First-principles data

formula & case & functional & remark & result \\
\hline
the reaction BHCl* → BCl* + H* on Mo(110) & - & rev-vdW-DF2 & this method missed its lab check & activation barrier relative to the adsorbed reactant 0.23 eV \\
the reaction Ru(EtCp)(dmpd)* → Ru(cyclo[C(CH2CH3)CCHCHCH])(dmpd)* + H* on Ru(10-15) & dmpd: 2,4-dimethylpentadienyl & RPBE//rev-vdW-DF2 & the barrier may be far too high, as the path may not begin at the reactant's lowest pose & activation barrier relative to the adsorbed reactant 1.06 eV; E$_{TS}$ relative to the gas-phase reactant -0.48 eV \\
reaction Zn(dmap)* → Zn* + dmap* on Cu(111) & dmap: 1-dimethylamino-2-propoxide & r2SCAN+rVV10//rev-vdW-DF2 & the same calculation in rev-vdW-DF2 missed its lab check & activation barrier relative to the adsorbed reactant 0.77 eV \\
reaction Ti(CH3CH(CH3)O)3(NH3)* → Ti(CH3CH(CH3)O)3* + NH3* on N/Ti-terminated TiN(100) & - & RPBE//rev-vdW-DF2 & the saddle is mainly another motion than the bond's breaking & activation barrier relative to the adsorbed reactant 0.20 eV \\
reaction Al(acac)(CH3)* → Al(acac)* + CH3* on Rh(111) & acac: acetylacetonate & RPBE//rev-vdW-DF2 & - & activation barrier relative to the adsorbed reactant 0.70 eV \\
(CH$_{3}$)$_{3}$CNH$_{2}$* → CH$_{3}$C(CH$_{2}$)(CH$_{3}$)NH$_{2}$* + H* on Ir(111) & - & optB88-vdW//rev-vdW-DF2 & the same calculation in rev-vdW-DF2 missed its lab check & activation barrier relative to the adsorbed reactant 0.75 eV; E$_{TS}$ relative to the gas-phase reactant -0.87 eV \\
the reaction SiHBr2* → SiBr2* + H* on Si/Ti-terminated C54-TiSi2(131) (axes a < b < c) & - & r2SCAN+rVV10//rev-vdW-DF2 & the same calculation in rev-vdW-DF2 missed its lab check; a reactant or product has no intact minimum & activation barrier relative to the adsorbed reactant 0.79 eV \\
cyclo[CCHCHCHCH]* → CHCHCHCCH* on Al-terminated RuAl(100) & - & r2SCAN+rVV10//rev-vdW-DF2 & the same calculation in rev-vdW-DF2 missed its lab check & activation barrier relative to the adsorbed reactant 2.02 eV \\
the reaction CH2OH* → HCHO* + H* on Hf/N-terminated HfN(100) & - & RPBE//rev-vdW-DF2 & the program warned about an electronic state & activation barrier relative to the adsorbed reactant 0.69 eV \\